Calculated properties

Task: estimate the RPBE//rev-vdW-DF2 result for the reaction Ni(CH2CHCH2)(Cp)* → Ni(CH2CHCH)(Cp)* + H* on Ni/Si-terminated NiSi(111) precovered with 3.5 CH3 per nm² (1.16 nm² cell) (remark: the layer rearranges into a higher form than its reference, and a lower one may exist; DFT didn't follow the whole path).
Answer: E<sub>TS</sub> − E(gas-phase reactant) 1.63 eV

Task: estimate the rev-vdW-DF2 result for the reaction AlH3(N(CH3)3)* → AlH3* + N(CH3)3* on Ru(0001) precovered with 11.8 F per nm² (1.02 nm² cell) (remark: this method missed its lab check on clean surfaces' barriers; any barrier to entering the layer is left out; only an estimate, as no saddle converged).
Answer: E<sub>TS</sub> − E(gas-phase reactant) -1.71 eV